{"formula": "C20H12Br5I", "sg": "P-1", "xc": "r²SCAN+rVV10", "mean net atomic charge of C from Bader analysis [e]": -0.03, "mean net atomic charge of H from Bader analysis [e]": 0.08, "mean net atomic charge of I from Bader analysis [e]": 0.15, "mean net atomic charge of Br from Bader analysis [e]": -0.10}
{"formula": "Bi2CuS4", "sg": "Pnma", "xc": "r²SCAN+rVV10", "mean net atomic charge of Bi from Bader analysis [e]": 1.39, "mean net atomic charge of Cu from Bader analysis [e]": 0.59, "mean net atomic charge of S from Bader analysis [e]": -0.84}
{"formula": "Y2CuAl", "sg": "P4/mmm", "xc": "r2SCAN meta-GGA", "mean net atomic charge of Y from Bader analysis [e]": 1.45, "mean net atomic charge of Cu from Bader analysis [e]": -1.47, "mean net atomic charge of Al from Bader analysis [e]": -1.43}
{"formula": "Nb2HfB6", "sg": "P6/mmm", "xc": "r2SCAN meta-GGA", "mean net atomic charge of Hf from Bader analysis [e]": 1.71, "mean net atomic charge of Nb from Bader analysis [e]": 1.39, "mean net atomic charge of B from Bader analysis [e]": -0.75}